Formula & Symmetry & Functional & Compression modulus [GPa] & experiment \\
\hline
CaTi$_{4}$N$_{5}$ (calcium titanium nitride) & R-3m, rhombohedral & r2SCAN meta-GGA & 249 & - \\
rhombohedral elemental phosphorus & - & r²SCAN+D4 & 69 & bulk modulus = 46 GPa (rhombohedral, powder, high-pressure phase, extrapolated to zero pressure, diamond anvil XRD) \\
LaGa$_{2}$N$_{3}$ (lanthanum gallium nitride) & Cmc2$_{1}$, orthorhombic & r2SCAN meta-GGA & 150 & - \\
K$_{2}$Ni$_{2}$O$_{3}$ (potassium nickel oxide) & P2$_{1}$/c, monoclinic & r²SCAN+U & 78 & - \\